Calculated properties

Within ωB97X-D3(BJ), the gas-phase reaction ZrClI3 + HI → ZrI4 + HCl is found to have a distance between the newly bonded Zr and I atoms in the first product of 2.64 angstrom, a Mayer bond order of the new Zr-I bond in the first product of 1.24, a Hirshfeld stockholder charge on the first product's zirconium atom of 0.34 e, a r_H–Cl (new bond in product 2) of 1.28 angstrom and a BO_Mayer(H–Cl) of the new bond in product 2 of 0.99.